Simulation summary

DFT-r2SCAN gives CeAg2TeO6 [R-3] an average volume of silver atoms by Bader partitioning of 17.7 Å³, an average volume of cerium atoms by Bader partitioning of 15.4 Å³, an average volume of tellurium atoms by Bader partitioning of 8.4 Å³ and an average volume of oxygen atoms by Bader partitioning of 12.4 Å³. DFT-r2SCAN predicts that Sc2HfSi2 [P4/mbm] has an average volume of scandium atoms by Bader partitioning of 11.6 Å³, an average volume of hafnium atoms by Bader partitioning of 21.2 Å³ and an average volume of silicon atoms by Bader partitioning of 25.1 Å³. DFT-r2SCAN gives Hf2S [P63/mmc] an average volume of hafnium atoms by Bader partitioning of 19.0 Å³ and an average volume of sulfur atoms by Bader partitioning of 20.1 Å³. DFT-r2SCAN gives Mo4BeB3 [Pmm2] an average volume of molybdenum atoms by Bader partitioning of 13.6 Å³, an average volume of beryllium atoms by Bader partitioning of 2.5 Å³ and an average volume of boron atoms by Bader partitioning of 9.2 Å³. r2SCAN+rVV10 predicts that P2O3F4 [Pcca] has an average volume of phosphorus atoms by Bader partitioning of 2.8 Å³, an average volume of oxygen atoms by Bader partitioning of 16.5 Å³ and an average volume of fluorine atoms by Bader partitioning of 15.4 Å³. r2SCAN+rVV10 predicts that LaOI [P4/nmm] has an average volume of lanthanum atoms by Bader partitioning of 20.1 Å³, an average volume of oxygen atoms by Bader partitioning of 13.4 Å³ and an average volume of iodine atoms by Bader partitioning of 45.3 Å³. r2SCAN+U gives K3Cr(AsO4)2 [P-3m1] an average volume of potassium atoms by Bader partitioning of 18.1 Å³, an average volume of chromium atoms by Bader partitioning of 7.8 Å³, an average volume of arsenic atoms by Bader partitioning of 7.5 Å³ and an average volume of oxygen atoms by Bader partitioning of 15.3 Å³. DFT-r2SCAN gives CdHf(PO4)2 [C2/m] an average volume of cadmium atoms by Bader partitioning of 15.4 Å³, an average volume of hafnium atoms by Bader partitioning of 9.9 Å³, an average volume of phosphorus atoms by Bader partitioning of 2.8 Å³ and an average volume of oxygen atoms by Bader partitioning of 15.5 Å³. DFT-r2SCAN gives NpN2 [Fm-3m] an average volume of neptunium atoms by Bader partitioning of 14.1 Å³ and an average volume of nitrogen atoms by Bader partitioning of 10.9 Å³. r2SCAN+rVV10 gives Rb4CaCd3Br12 [Im-3m] an average volume of rubidium atoms by Bader partitioning of 32.0 Å³, an average volume of calcium atoms by Bader partitioning of 12.9 Å³, an average volume of cadmium atoms by Bader partitioning of 16.3 Å³ and an average volume of bromine atoms by Bader partitioning of 39.7 Å³. r2SCAN+U+rVV10 predicts that RbKMn2Br6 [C2/c] has an average volume of rubidium atoms by Bader partitioning of 29.2 Å³, an average volume of potassium atoms by Bader partitioning of 20.8 Å³, an average volume of manganese atoms by Bader partitioning of 15.3 Å³ and an average volume of bromine atoms by Bader partitioning of 43.8 Å³. DFT-r2SCAN predicts that HfFe6Sn6 [P6/mmm] has an average volume of hafnium atoms by Bader partitioning of 16.1 Å³, an average volume of iron atoms by Bader partitioning of 13.1 Å³ and an average volume of tin atoms by Bader partitioning of 21.1 Å³. DFT-r2SCAN gives WNi9Ga2 [P4/mmm] an average volume of tungsten atoms by Bader partitioning of 13.1 Å³, an average volume of nickel atoms by Bader partitioning of 11.0 Å³ and an average volume of gallium atoms by Bader partitioning of 11.2 Å³. DFT-r2SCAN predicts that RhPdAl [I4mm] has an average volume of rhodium atoms by Bader partitioning of 18.8 Å³, an average volume of palladium atoms by Bader partitioning of 18.0 Å³ and an average volume of aluminum atoms by Bader partitioning of 5.0 Å³. DFT-r2SCAN predicts that SrPd4Au2 [I4/mmm] has an average volume of strontium atoms by Bader partitioning of 16.8 Å³, an average volume of palladium atoms by Bader partitioning of 18.3 Å³ and an average volume of gold atoms by Bader partitioning of 19.1 Å³. DFT-r2SCAN gives Ba6CeO8 [Fm-3m] an average volume of barium atoms by Bader partitioning of 25.9 Å³, an average volume of cerium atoms by Bader partitioning of 15.9 Å³ and an average volume of oxygen atoms by Bader partitioning of 18.2 Å³.